crystal, space group, case, method, remark, result
monoclinic HfO2, P21/c, "interstitial Co, net spin 1 μB at charge +2 and 2 μB at charge +1", DD-r²SCAN, "a lower electronic state was found; such barriers missed their lab check, and real ones can be far lower", "electron capture barrier E_b (classical, CCD, initial charge state q = +2) 0.65 eV; Marcus-theory energy barrier to electron capture, initial charge +2 0.61 eV"
gas-phase reaction BCl(OiPr)2 → B(OiPr)2 + Cl, -, -, PBE0-D3(BJ), -, interatomic distance from boron to the chlorine atom of the leaving ligand in the reactant 1.780 angstrom; cumulative Wiberg-Mayer bond order of the leaving ligand to the remaining fragment 1.07; compliance-based force constant of the bond that breaks 309 N/m; Bader charge of the leaving ligand in the reactant -0.73 e; electronic dissociation energy to frozen fragments 517 kJ/mol
short-circuited CoAl/BaTiO3/CoAl (001) heterostructure with Co-terminated CoAl and with BaTiO3 in the tetragonal P4mm phase, -, "17 cation layers, TiO2-terminated, CsCl-type CoAl strained to match the film, abrupt interfaces, single domain", RPBE on r²SCAN+rVV10 geometries, "the same calculation in r2SCAN+rVV10 missed its lab check; carriers spilled into the film in r2SCAN+rVV10, so barriers and fields reflect a pinned band edge, not the interface; includes any change in the interface's bonding", electron barrier with polarization pointing away from the electrode minus that with it pointing toward the electrode 0.60 eV
non-polar orthorhombic (Pbcn) HfO2 with Ti on 6.25% of the cation sites, -, "stress-free, one quasi-random Hf30Ti2O64 cell", HSE06 on r²SCAN+rVV10 geometries, not checked against measurements, "E_HOMO − E_HOMO(polar Pca2_1 phase), anion-aligned -0.38 eV; anion-aligned conduction band edge, with the polar Pca21 phase's conduction band edge as zero 0.22 eV"
wurtzite ZnO, P63mc, "Be on Zn's site, neutral", DFT (PBEsol), -, on-site spring constant k_min of beryllium in the most compliant direction 10.8 eV/Å²; intermediate principal on-site spring constant k_mid of beryllium 10.8 eV/Å²; maximum principal value of the onsite force-constant tensor Φ_ii of the beryllium atom 11.1 eV/Å²
tetragonal (P42/nmc) Hf0.5Zr0.5O2 with uncompensated vacancies on 1.56% of the O sites, -, "clamped to the polar phase's (111) plane at +2% biaxial strain, in its own lowest orientation, one quasi-random Hf16Zr16O63 cell", DFT (PBEsol), "not checked against measurements; the tetragonal cell is distorted, and is tetragonal only on average", "min(a_pc, b_pc, c_pc) 5.086 angstrom; pseudocubic lattice parameter b_pc, with a_pc ≤ b_pc ≤ c_pc 5.091 angstrom; largest pseudocubic lattice parameter 5.220 angstrom"
a-InGaZnO4 (cooling rate 3 K/ps), -, "Zn atom (bonded to 4 O; 1.72 Å from the defect) at an O vacancy (charge 0; the missing O was bonded to 1 In, 1 Ga and 2 Zn; nearest metals Zn at 1.4 Å, Zn at 1.7 Å, In at 2.3 Å, Ga at 2.7 Å and Ga at 3.1 Å)", DFT (r2SCAN), such values missed their lab check; a learned potential made the glass; includes a lasting rearrangement of the glass, ⁶⁷Zn quadrupolar coupling constant C_Q 15.3 MHz; asymmetry parameter of the nuclear quadrupole interaction 0.49
"AlN (wurtzite), In content 16.7% and Gd content 16.7% of cation sites", -, "relaxed lattice parameters and positions (zero stress), one Al32In8Gd8N48 SQS, no configurational averaging", DFT (r2SCAN), the same calculation in r2SCAN+rVV10 missed its lab check, "basal-plane high-frequency permittivity ε_∞,11, 3 ∥ c 5.21; out-of-plane optical dielectric constant (parallel to c) 5.35"
gas-phase reaction Al(CH3CH(CH3)O)(CH3)2 + SiH3OSiOSiH3 → Al(Si(CH3)(OSiH3)2)(CH3CH(CH3)O)(CH3), -, "second reactant: a molecular model of a twofold Si, which is a silylene; surface modeled: silica", transition-state theory with Eckart tunneling on r²SCAN-D4//ωB97X-D3(BJ), "not checked against measurements; overstated, as the saddle lies below the reactants", decadic logarithm of the reaction rate constant in cm³ per molecule per second at 100 °C in the high-pressure limit -10.1; decadic logarithm of the reaction rate constant in cm³ per molecule per second at 200 °C in the high-pressure limit -11.4; decadic logarithm of the reaction rate constant in cm³ per molecule per second at 300 °C in the high-pressure limit -12.3; decadic logarithm of the reaction rate constant in cm³ per molecule per second at 400 °C in the high-pressure limit -12.9
reaction Ti(N(CH3)2)(Cp)* → Ti(Cp)* + N(CH3)2* on Al-terminated γ-TiAl(110), -, -, rev-vdW-DF2, this method missed its lab check, reaction barrier measured from the adsorbed reactant 0.97 eV
α-Ge, -, "tantalum at a substitutional site (Ta(Ge)), RTA at 300 K, q = -1, S = 2/2, n_def = 1×10²⁰ cm⁻³, without phonon–carrier scattering", r²SCAN + T-matrix and Boltzmann transport, this method missed its lab check on dopants that give free carriers; leaves out scattering by the defect's spin or reorientation, ν at 50% cumulative κ_L 1.1 THz; phonon mean free path ℓ at which the normalised accumulated κ is 50% 540 nm
GaF3 in amorphous form, -, "reaction Ga* + 3 F* → Ga vacancy + GaF3(g) at a top Ga atom (originally bonded to 5 F), lateral cell area of 1.39 nm²", r²SCAN+rVV10, not checked against measurements; one site of one small amorphous model, ΔE_des of the etch product 3.10 eV
polar orthorhombic (Pca21) HfO2 with uncompensated vacancies on 1.56% of the O sites, -, "stress-free, Hf32O63 cell, single domain, axis 1 the long one and 3 along the polarization as counted from fluorite", DFT (r2SCAN), not checked against measurements, piezoelectric constant e33 -1.38 C m⁻²; piezoelectric constant e31 -1.71 C m⁻²; piezoelectric constant e32 -1.43 C m⁻²; piezoelectric constant e15 -0.27 C m⁻²; piezoelectric constant e24 0.63 C m⁻²
Al single atom + 21.8° 5/7 tilt GB (B-B bonds) in free-standing h-BN monolayer, -, TS for passing through the sheet, r²SCAN+rVV10, -, height above the mid-plane of the sheet 0.21 angstrom; Bader charge on the Al atom 2.29 e; Hirshfeld magnetic moment of Al 0.17 μ_B; net spin moment 1 μ_B; nearest-neighbour Al–N distance 1.75 angstrom; nearest-neighbour Al–B distance 1.94 angstrom
rutile TiO2 with 2 W for Ti and 1 Ti vacancy in 8 formula units, -, "lowest arrangement found, stress-free, space group C2/m, the ideal rutile cell's axes a ≤ b", DFT-LDA, the same calculation in r2SCAN+rVV10 missed its lab check; undoped rutile TiO2 comes out much too soft, soft-mode wavenumber along a 100 cm-1; b-axis soft-mode frequency 100 cm-1; soft-mode frequency ω_s in the c direction 278 cm-1; relative contribution of the soft mode to the lattice dielectric constant along a 0.34; Δε_soft/ε_ion along b 0.34; ratio of the soft-mode dielectric strength to the ionic permittivity along c 0.18
polar Pca2₁ orthorhombic ZrO2, -, "(111) film, equibiaxial strain -1%, single domain, long axis labelled 1, polarization axis labelled 3 with its sense taken from the fluorite parent", DFT-LDA, not checked against measurements, stiffness matrix element C11 427 GPa; stiffness matrix element C22 400 GPa; stiffness matrix element C33 370 GPa; stiffness matrix element C23 137 GPa; stiffness matrix element C13 139 GPa; stiffness matrix element C12 182 GPa
reaction CH3CHFCH3(g) + e⁻ → CH3CHF(g) + CH3⁻(g), -, parent molecule: 2-fluoropropane, B2GP-PLYP-D3(BJ)//ωB97X-D3(BJ), not checked against measurements, 0 K thermochemical limit for the reaction 3.83 eV
OH-terminated amorphous Ta2O5 (4.7 OH nm⁻²), -, "MoO2Cl2 adsorbed on a full inhibitor layer of trimethoxy(propyl)silane (bound by Si(nPr)(OMe)3 + H* → SiC5H13O2* + CH4O; 1.6 per nm²), less one molecule per cell,, 1.27 nm² supercell, gas pressure 10 Pa", transition-state theory on r²SCAN+rVV10, not checked against measurements; one patch of a glass that a learned potential made; the slab has a lower form; with estimated vibrations, "base-10 logarithm of the equilibrium fractional coverage of the intact adsorbate at 400 °C, without reactions -5.0"
cleavage of the Ge–O bond by HF in water for the Ge(OH)2F-OGe(OH)3 cluster model of GeO2, -, "3 added explicit waters, c(etchant) = 1 mol/L, along the associative path", ωB97M-V/SMD//B3LYP-D4, this method missed its lab check, maximum Gibbs energy rise from the reactants or any minimum to a later transition state at 25 °C 20.6 kJ/mol; lg(k/s⁻¹) per bond from Eyring theory at 25 °C and c(etchant) = 1 mol/L 9.2
fcc Ir Σ3(112)[1-10] symmetrical tilt grain boundary with Cl solute, -, "substitutional at an Ir site 1.1 Å from the GB plane, one solute per 0.72 nm²", DFT (r2SCAN), this method missed its lab check, segregation energy from substitutional solution in bulk iridium (negative when the solute is bound) -0.86 eV
clean C54-TiSi2(001), -, "surface Ti atom (bonded to 6 Si, and to N of the adsorbate; 0.1 Å below the adsorbate-free surface's top heavy atom) beside intact adsorbed N2, adsorbate coverage of 0.64 per nm²", RPBE ΔSCF on r²SCAN+rVV10 geometries, "its lab check passed, but had no case like this; the thin slab distorts; the surface is metastable, as it has a lower form; a bond of the surface opens", ΔBE(Ti 2p3/2) vs. the substrate peak 0.43 eV
gaseous SnCl3(NEtMe)⁻, -, "doublet, anion of: trichloro(ethylmethylamido)tin", ωB97X-D3(BJ), -, spin population on the NMeEt fragment from Hirshfeld analysis 0.06
"amorphous Si3N4 film surface with NH2 and NH site densities of 4.3 and 4.3 nm⁻², respectively", -, "reaction N-H* + RuCpEt(CO)2 → N-RuEt(CO)2* + CpH (RuCpEt(CO)2 = dicarbonyl(cyclopentadienyl)(ethyl)ruthenium), lateral cell area: 1.16 nm²", HSE06-D3(BJ)//r²SCAN+rVV10, r2SCAN+rVV10 missed its lab check on barriers; a higher saddle may lie on the way; its edge-sharing tetrahedra may be unusually reactive; one patch of a glass that a learned potential made; the slab has a lower form, activation energy from the adsorbed state 1.71 eV; saddle-point energy relative to the isolated reactants 0.81 eV
amorphous 3:1:2 indium-gallium-zinc oxide, -, nearest metal to an H on metal at interstitial H (charge -1), HSE06 ΔSCF on r²SCAN geometries, "not checked against measurements; a learned potential made the glass; without the cell's charged background, about 0.2 eV higher per unit of positive charge; some sites include a lasting rearrangement of the glass; most sites probably have a lower form", "mean In 3d core-level binding-energy shift over 8 In sites (relative to the In mean in the defect-free film) -0.11 eV; In 3d binding energy minus its mean value in the defect-free film (minimum over 8 In sites) -0.50 eV; ΔBE(In 3d) relative to the In mean in the defect-free film (max of 8 In sites) 0.16 eV; In 3d XPS binding energy shift from the indium average of the defect-free film, mean of the 3 sites coordinated to 4 O and 1 H 0.04 eV; In 3d XPS binding energy shift from the indium average of the defect-free film, mean of the 5 sites coordinated to 5 O and 1 H -0.19 eV"